Relaxed structures from a DFT study of a free-standing 0.42 nm diameter [0001] nanowire of Ni2Al3 (P-3m1); 5 atoms per repeat

They can include metastable forms, forms that only their symmetry keeps from distorting, and reference structures, such as a clean host or a free molecule. Many lattices were held, and may come from another functional.

A wire (3 Al and 2 Ni atoms), relaxed in PBEsol:
5
Lattice="4.8657 0 0 0 14.2 0 0 -7.1 12.2976" pbc="T F F"
Al 0 4.313 4.827
Al 3.116 2.364 5.887
Ni 0.722 2.519 6.012
Ni 4.143 4.183 6.973
Al 1.749 4.37 7.045

A wire (3 Al and 2 Ni atoms, spin-polarized), relaxed in r2SCAN:
5
Lattice="4.8657 0 0 0 14.2 0 0 -7.1 12.2976" pbc="T F F"
Al 0 4.305 4.841
Al 3.122 2.393 5.895
Ni 0.724 2.503 6.002
Ni 4.142 4.2 6.982
Al 1.744 4.348 7.024
